Computed values

Within TASK on r2SCAN geometries, Sb_Ga-doped α-Ga2O3 (R-3c) at 3.12% Ga-site occupancy (1.3×10^21 cm^-3) (periodic neutral impurities, r2SCAN lattice of the undoped host, spin-orbit coupling neglected) (remark: not checked against measurements) is found to have a computed band gap of the undoped host of 4.579 eV and a computed gap between the doped cell's filled and empty bands (at the sampled k-points) of 1.956 eV. SiGe (F-43m) with O on 6.25% of the Ge sites (1.5×10²¹ cm⁻³) (ordered alloy, periodic array of neutral dopants, at the undoped r2SCAN lattice, site symmetry mm2, no spin-orbit coupling) was studied in LAK on r2SCAN geometries (remark: not checked against measurements), where its computed band gap of the undoped host equals 1.112 eV. Within LAK on r2SCAN geometries, Cd-substituted cubic BN (F-43m) ([Cd] = 2.7×10²¹ cm⁻³, 3.12% of B sites) (periodic neutral impurities, r2SCAN lattice of the undoped host, spin-orbit coupling neglected) (remark: not checked against measurements) is found to have a computed band gap of the undoped host of 5.528 eV. N-site-doped AlN (P63mc, [O]/([O]+[N]) = 6.25%, N_O = 3.0×10²¹ cm⁻³) (periodic neutral impurities, r2SCAN lattice of the undoped host, spin-orbit coupling neglected) was studied in HSE06 on r2SCAN geometries (remark: not checked against measurements), where its computed band gap of the undoped host equals 5.584 eV. Te-doped 2H-WS2 (P63/mmc) with 1% of S sites substituted (3.7×10²⁰ cm⁻³) (bulk layered material, ordered neutral dopants, lattice constants fixed at pristine r2SCAN+rVV10 values, SOC neglected) was studied in TASK on r2SCAN+rVV10 geometries (remark: not checked against measurements), where its computed band gap of the undoped host equals 1.374 eV and its computed gap between the doped cell's filled and empty bands (at the sampled k-points) equals 1.355 eV. Ge (Fd-3m) substitutionally doped with 1.4×10²¹ cm⁻³ S (3.12 at.%) (non-SOC calculation, ordered array of neutral impurities, host at its undoped r2SCAN lattice constants, conduction band edge defined at L) was studied in HSE06 on r2SCAN geometries (remark: not checked against measurements; the band edge that is followed isn't the host's outermost in this method), where its computed band gap of the undoped host equals 0.733 eV. ZnSe (space group F-43m) doped with 6.9×10²⁰ cm⁻³ Cl occupying 3.12% of the Se sublattice (periodic neutral impurities, r2SCAN lattice of the undoped host, spin-orbit coupling neglected) was studied in TASK on r2SCAN geometries (remark: not checked against measurements), where its computed band gap of the undoped host equals 2.813 eV. InSb (space group F-43m) doped with 4.5×10²⁰ cm⁻³ Te occupying 3.12% of the Sb sublattice (periodically repeated neutral impurity, at the pure host's r2SCAN+rVV10 lattice constants, SOC not included) was studied in TASK on r2SCAN geometries (remark: not checked against measurements), where its computed band gap of the undoped host equals 0.403 eV.